DFT results

compound; symmetry; case; theory; remark; result
Ga2GeBi (110) surface; I-42d; film thickness 4.2 Å; HSE06 hybrid DFT; doubtful: it includes the strain energy of another functional's geometry; surface energy 0.5 J/m2
double perovskite K2LiAlH6; -; neutral potassium vacancy defect (Vac_K), 40-atom supercell, elemental reference states; MACE-MPA-0 (machine-learned potential); -; defect formation energy 1.6 eV
TiV3O8; Pm; -; r2SCAN meta-GGA; -; "lattice constant a 5.758 Å; lattice constant b 3.673 Å; lattice constant c 8.901 Å"
Ta2NbNi3Al6; Cm; -; HSE06 hybrid DFT; -; density of states within about 0.4 eV of the Fermi level 0.455 states/eV per atom
Mo6NiRh; Pm-3; -; optB88-vdW; -; density of states within about 0.4 eV of the Fermi level 1.179 states/eV per atom
MgPt7Ge2Bi2; Fmmm; aluminum-on-germanium substitution (Al_Ge), 1 of 4 replaced; r2SCAN meta-GGA; -; substitution energy -0.2 eV
Y2Cu2GeSn; P3m1; neutral copper vacancy defect (Vac_Cu) (7-fold site), 24-atom supercell, elemental reference states; DFT-LDA; doubtful: it includes the strain energy of another functional's geometry; defect formation energy 1.0 eV
Ag2Cu2In (11-20) surface; R-3m; film thickness 10.1 Å; PET-OMat-S (machine-learned potential); -; surface energy 0.5 J/m2
Cs2RbGaF6; Fm-3m; chlorine-on-fluorine substitution (Cl_F), 1 of 18 replaced; r2SCAN meta-GGA; -; "mean distance from the doped site to its nearest neighbour 2.404 Å; change in volume per atom 4.815 %"
Ba2SrTi2O7; Cmmm; -; SevenNet-0 (machine-learned potential); -; "highest zone-centre vibration of the computed cell 713.7 cm⁻¹; energy of mixing from Sr3Ti2O7 and Ba3Ti2O7 in the I4/mmm structure 9.204 meV/atom"
Mo5Ge3C; P6_3/mcm; -; DFT-LDA; -; density of states within about 0.4 eV of the Fermi level 0.729 states/eV per atom
La3SeO3; R-3; neutral oxygen vacancy defect (Vac_O), 28 atoms per supercell; r2SCAN meta-GGA; -; "mean outward shift of the defect site's first shell of neighbours 0.097 Å; largest shift of a host atom 0.126 Å"
Zn6InGa8 (0001) surface; R-3; film thickness 9.4 Å; PBEsol+D3; -; density of states within about 0.2 eV of the Fermi level 0.394 states/eV per atom
Ag2SnSe3; Cmc21; (010) surface, 11.0 Å film; DFT (PBEsol); -; ionization energy 5.4 eV
Ta8Ni3Pt; P422; -; vdW-DF-cx; -; energy of formation -0.3 eV/atom
InWO4F; C2/m; neutral tungsten vacancy defect (Vac_W), 42 atoms per supercell; DFT (PBEsol); doubtful: this method may have relaxed the cell to another structure than the given one; largest spin moment on one atom 1.395 μB